DFT results

When a gallium-on-zinc substitution (Ga_Zn) in rhombohedral ZnInPS (R3m, #160) (1/7 substitution) is calculated with r2SCAN, the net spin moment of the cell is 0.926 μB and the largest spin moment on one atom is 0.228 μB. We ran PBEsol on a platinum-on-silver substitution (Pt_Ag) in tetragonal Mg2AgGaSe4 (I-42m, #121) (1/8 substitution) and found that its net spin moment of the cell is 1 μB and its largest spin moment on one atom is 0.421 μB. When Na substituting for Mg (site 2 of 4) in Mg4Cd4Se5Te3 (Pm) (1 in 8) is calculated with r2SCAN (remark: doubtful), the net spin moment of the cell is 0.106 μB and the largest spin moment on one atom is 0.041 μB. We ran HSE06 on a neutral native scandium interstitial (Sc_i) in rhombohedral Sc7NiI12 (R-3, #148) (40-atom supercell) and found that its net spin moment of the cell is 3 μB and its largest spin moment on one atom is 0.712 μB. When a bromine-on-germanium substitution (Br_Ge) in pyrite-type GeN2 (1/8 substitution) is calculated with r2SCAN, the net spin moment of the cell is 0.999 μB and the largest spin moment on one atom is 0.273 μB. When the neutral chlorine vacancy (V_Cl) in rhombohedral Cs2TlTiCl6 (R-3, #148) (30-atom supercell) is calculated with TASK, the net spin moment of the cell is 4 μB and the largest spin moment on one atom is 1.404 μB. We ran TPSS on a neutral Cd vacancy in cubic CdO2 (Pa-3) (24-atom cell) (remark: doubtful: the moment doesn't fit the electron count, so bands are partly filled on this k-mesh) and found that its net spin moment of the cell is 1.64 μB and its largest spin moment on one atom is 0.113 μB. We ran r2SCAN on the neutral germanium vacancy (V_Ge) in cubic HfFe2Ge (Fm-3m, #225) (32-atom supercell) (remark: doubtful: the moment doesn't fit the electron count, so bands are partly filled on this k-mesh) and found that its net spin moment of the cell is 26.47 μB and its largest spin moment on one atom is 2.570 μB. We ran PBEsol on neutral gadolinium on the ruthenium site (Gd_Ru) in double perovskite Sr2GdRuO6 (40-atom supercell) (remark: not the ground state) and found that its net spin moment of the cell is 42 μB and its largest spin moment on one atom is 6.782 μB. We ran vdW-DF-cx on a neutral F interstitial in Sn3Ge12Si (P3m1) (48-atom cell) (remark: doubtful) and found that its net spin moment of the cell is 0.000 μB and its largest spin moment on one atom is 0.000 μB. When Mo substituting for Zn in LiNbO3-type ZnTiO3 (R3c) (1 in 8) is calculated with mBEEF, the net spin moment of the cell is 1.999 μB. When Sb substituting for Ti in C15 TiCo2 (Fd-3m) (1 in 16) is calculated with PBEsol (remark: doubtful), the net spin moment of the cell is 3.901 μB and the largest spin moment on one atom is 0.177 μB. We ran PBEsol on a nitrogen-on-oxygen substitution (N_O) (next to 2 Hf and 1 Sn) in orthorhombic HfSnO4 (Pmn21, #31) (x_N = 6.25%) and found that its net spin moment of the cell is 0.998 μB and its largest spin moment on one atom is 0.532 μB. We ran r2SCAN+rVV10 on In substituting for Cd in PbCdI4 (C2/m) (1 in 6) (remark: doubtful) and found that its net spin moment of the cell is 0.500 μB and its largest spin moment on one atom is 0.176 μB. When Ba substituting for Cs in CsCl2 (I4/mmm) (1 in 10) is calculated with BEEF-vdW, the net spin moment of the cell is 1.001 μB and the largest spin moment on one atom is 0.387 μB. We ran PBEsol on a nickel-on-iridium substitution (Ni_Ir) (next to 10 Ir and 2 Mn) in tetragonal MnIr8 (I4/mmm, #139) (1/24 substitution) (remark: doubtful) and found that its net spin moment of the cell is 2.879 μB. We ran HSE06+D3(BJ) on Sb substituting for Hf (4-fold site) in HfZrS3Te (P2/m) (1 in 4) (remark: doubtful) and found that its net spin moment of the cell is 0.000 μB and its largest spin moment on one atom is 0.000 μB. When the neutral lanthanum vacancy (V_La) in orthorhombic LaYSc2O6 (Pmn21, #31) (40-atom supercell) is calculated with r2SCAN, the net spin moment of the cell is 3 μB and the largest spin moment on one atom is 0.665 μB. When an arsenic-on-sulfur substitution (As_S) (next to 1 Th) in monoclinic Cs2BaThS4 (P2/m, #10) (x_As = 25%) is calculated with r2SCAN (remark: doubtful: the moment doesn't fit the electron count, so bands are partly filled on this k-mesh), the net spin moment of the cell is 0.600 μB and the largest spin moment on one atom is 0.371 μB. We ran BLYP on a carbon-on-oxygen substitution (C_O) (next to 1 In and 2 Ta) in wolframite indium tantalate (P2/c, #13) (1/16 substitution) and found that its net spin moment of the cell is 1.999 μB and its largest spin moment on one atom is 0.764 μB. We ran r2SCAN+D3(BJ)-ATM on F substituting for O (4-fold site) in Na4MoN2O2 (P-1) (1 in 8) and found that its net spin moment of the cell is 1 μB. When a silver-on-titanium substitution (Ag_Ti) in anatase (titania) (1/10 substitution) is calculated with r2SCAN, the net spin moment of the cell is 1 μB and the largest spin moment on one atom is 0.352 μB. When As substituting for Te (next to 1 Cd, 2 Mg and 1 Zn) in MgCdZn2Te4 (Pm) (6.25% As) is calculated with optPBE-vdW (remark: doubtful), the net spin moment of the cell is 0.497 μB and the largest spin moment on one atom is 0.079 μB. When a bismuth-on-platinum substitution (Bi_Pt) (next to 3 Se and 3 Te) in a sheet of Pt3Se4Te2 (1/9 substitution) is calculated with LDA (remark: doubtful: the moment doesn't fit the electron count, so bands are partly filled on this k-mesh), the net spin moment of the cell is 0.857 μB and the largest spin moment on one atom is 0.053 μB.